DFT results

crystal  symmetry  system  method  remark  result
KNdS2  No. 166  S monovacancy  DD-RSH-CAM  further charges may be stable; 4f levels left out  transition level above valence band (+2/+1) 2.66 eV; transition level below conduction band (+2/+1) 1.21 eV; transition level above valence band (+1/0) 3.48 eV; transition level below conduction band (+1/0) 0.39 eV
BaZnPF  No. 129  Ni replacing Zn  r²SCAN with HSE06 band edges  -  transition level above valence band (+1/0) 0.36 eV; transition level below conduction band (+1/0) 0.87 eV; transition level above valence band (0/-1) 1.00 eV; transition level below conduction band (0/-1) 0.22 eV
Sn2P2Se6  No. 14  I replacing Se, Wyckoff 4e, x = 0.1, y = 0.19, z = 0.94  DD-RSH-CAM  -  transition level above valence band (+1/-1) 1.22 eV; transition level below conduction band (+1/-1) 0.51 eV
Si5O(PO4)6  No. 148  Si self-interstitial  DD-RSH-CAM  further charges may be stable  transition level above valence band (+4/+2) 2.51 eV; transition level below conduction band (+4/+2) 8.41 eV; transition level above valence band (+2/0) 6.29 eV; transition level below conduction band (+2/0) 4.63 eV; transition level above valence band (0/-1) 8.34 eV; transition level below conduction band (0/-1) 2.57 eV